DFT results

r2SCAN (on a learned potential's structures, which DFT didn't relax again where its forces were small, with any size correction from that potential's own relaxations) predicts that Ca2Al2O5 in Ima2 (remark: here with no correction for the supercell's size) has an Em (H_i, 3D) of 1.09 eV. r2SCAN (on a learned potential's structures, which DFT didn't relax again where its forces were small, with any size correction from that potential's own relaxations) gives rock-salt BaO in Fm-3m (ion: H, by: interstitial, directions: 3) an Em (H_i, 3D) of 0.72 eV. r2SCAN (on a learned potential's structures, which DFT didn't relax again where its forces were small, with any size correction from that potential's own relaxations) gives TaO(PO4) in P4/n (ion: H, by: interstitial, directions: 3) an Em (H_i, 3D) of 1.22 eV. r2SCAN+U (on a learned potential's structures, which DFT didn't relax again where its forces were small, with any size correction from that potential's own relaxations) gives CaFeO4 in I4_1/a (ion: H, by: interstitial, directions: 3) an Em (H_i, 3D) of 0.6 eV. r2SCAN+U (on a learned potential's structures, which DFT didn't relax again where its forces were small, with any size correction from that potential's own relaxations) predicts that Ba2NdFeO6 in Fm-3m (ion: H, by: interstitial, directions: 3) has an Em (H_i, 3D) of 0.8 eV. r2SCAN (on a learned potential's structures, which DFT didn't relax again where its forces were small, with any size correction from that potential's own relaxations) gives cubic SrTiO3 in Pm-3m (ion: H, by: interstitial, directions: 3) an Em (H_i, 3D) of 0.32 eV. r2SCAN+U (on a learned potential's structures, which DFT didn't relax again where its forces were small, with any size correction from that potential's own relaxations) gives Ba2FeTaO6 in Fm-3m (ion: H, by: interstitial, directions: 3) an Em (H_i, 3D) of 0.65 eV. r2SCAN (on a learned potential's structures, which DFT didn't relax again where its forces were small, with any size correction from that potential's own relaxations) gives scheelite GdVO4 (ion: H, by: interstitial, directions: 3) an Em (H_i, 3D) of 0.55 eV.